First-principles data

With r2SCAN+U, we obtain for SrBiCoRuO6 (space group Pc) a magnitude of the Bi quadrupole coupling constant of 394 MHz, a Bi NQR frequency ν_NQR (highest line) of 64.5 MHz, a cobalt electric field gradient (Vzz) of 9.44 ×10²¹ V/m², a quadrupole asymmetry parameter for cobalt of 0.19, a magnitude of the Co quadrupole coupling constant of 95.8 MHz and a Co NQR frequency ν_NQR (highest line) of 20.5 MHz.